{"formula": "Mn3Co4Al", "sg": "I4/mmm", "case": "j: 0.2, double counting: fixed, bands: r2scan, kelvin: 600", "xc": "r²SCAN+DMFT at 600 K with J = 0.2 eV and a fixed double counting, paramagnetic, with an assumed rate for phonons", "remark": "with mostly assumed scattering", "paramagnetic-state electrical resistivity at 600 K from dynamical mean-field theory [micro-ohm cm]": 57}
{"formula": "Fe3Al (triiron aluminide)", "sg": "Fm-3m", "case": "j: 0.35, double counting: fixed, bands: r2scan, kelvin: 600", "xc": "r²SCAN+DMFT at 600 K with J = 0.35 eV and a fixed double counting, paramagnetic, with an assumed rate for phonons", "paramagnetic-state electrical resistivity at 600 K from dynamical mean-field theory [micro-ohm cm]": 163}
{"formula": "MnCo3Ge2", "sg": "P-3m1", "case": "j: 0.2, double counting: fixed, bands: r2scan, kelvin: 600", "xc": "r²SCAN+DMFT at 600 K with J = 0.2 eV and a fixed double counting, paramagnetic, with an assumed rate for phonons", "paramagnetic-state electrical resistivity at 600 K from dynamical mean-field theory [micro-ohm cm]": 116}
{"formula": "YFe5B2", "sg": "Immm", "case": "j: 1.2, double counting: fixed, bands: r2scan, kelvin: 600", "xc": "r²SCAN+DMFT at 600 K with J = 1.2 eV and a fixed double counting, paramagnetic, with an assumed rate for phonons", "paramagnetic-state electrical resistivity at 600 K from dynamical mean-field theory [micro-ohm cm]": 132, "paramagnetic DMFT Seebeck coefficient at 600 K [uV/K]": -2}
{"formula": "Mn6RuRh", "sg": "P4/mmm", "case": "j: 0.67, double counting: fixed, bands: r2scan, kelvin: 600", "xc": "r²SCAN+DMFT at 600 K with J = 0.67 eV and a fixed double counting, paramagnetic, with an assumed rate for phonons", "paramagnetic-state electrical resistivity at 600 K from dynamical mean-field theory [micro-ohm cm]": 81, "paramagnetic DMFT Seebeck coefficient at 600 K [uV/K]": 0.0}
{"formula": "Fe5B3", "sg": "I4/mcm", "case": "u: 7.4, double counting: fixed, bands: r2scan, kelvin: 600", "xc": "r²SCAN+DMFT at 600 K with U = 7.4 eV and a fixed double counting, paramagnetic, with an assumed rate for phonons", "paramagnetic-state electrical resistivity at 600 K from dynamical mean-field theory [micro-ohm cm]": 86}
{"formula": "Fe3Co5", "sg": "Cmmm", "case": "j: 0.3, double counting: fixed, bands: r2scan, kelvin: 600", "xc": "r²SCAN+DMFT at 600 K with J = 0.3 eV and a fixed double counting, paramagnetic, with an assumed rate for phonons", "remark": "with mostly assumed scattering", "paramagnetic-state electrical resistivity at 600 K from dynamical mean-field theory [micro-ohm cm]": 26}
{"formula": "Ti5VFe4", "sg": "P4/mmm", "xc": "r²SCAN+DMFT at 600 K with a fixed double counting, paramagnetic, with an assumed rate for phonons", "remark": "with mostly assumed scattering", "paramagnetic-state electrical resistivity at 600 K from dynamical mean-field theory [micro-ohm cm]": 55, "paramagnetic DMFT Seebeck coefficient at 600 K [uV/K]": -4}
{"formula": "B20-type manganese monogermanide", "xc": "r²SCAN+DMFT at 600 K with a fixed double counting, paramagnetic, with an assumed rate for phonons", "paramagnetic-state electrical resistivity at 600 K from dynamical mean-field theory [micro-ohm cm]": 220}
{"formula": "WFeB", "sg": "Pnma", "case": "j: 1.1, double counting: fixed, bands: r2scan, kelvin: 600", "xc": "r²SCAN+DMFT at 600 K with J = 1.1 eV and a fixed double counting, paramagnetic, with an assumed rate for phonons", "paramagnetic-state electrical resistivity at 600 K from dynamical mean-field theory [micro-ohm cm]": 107}
{"formula": "Fe3GaGe2", "sg": "P6/mmm", "case": "j: 0.97, double counting: fixed, bands: r2scan, kelvin: 600", "xc": "r²SCAN+DMFT at 600 K with J = 0.97 eV and a fixed double counting, paramagnetic, with an assumed rate for phonons", "paramagnetic-state electrical resistivity at 600 K from dynamical mean-field theory [micro-ohm cm]": 135}
{"formula": "Fe5Ga2Si", "sg": "I4/mmm", "case": "j: 0.3, double counting: fixed, bands: r2scan, kelvin: 600", "xc": "r²SCAN+DMFT at 600 K with J = 0.3 eV and a fixed double counting, paramagnetic, with an assumed rate for phonons", "remark": "with mostly assumed scattering", "paramagnetic-state electrical resistivity at 600 K from dynamical mean-field theory [micro-ohm cm]": 64}